Calculated properties

## RbAg3Br4 [Pm-3m]
r²SCAN results
remark: doubtful: it includes the strain energy of another functional's geometry
ΔEf: -0.78 eV atom⁻¹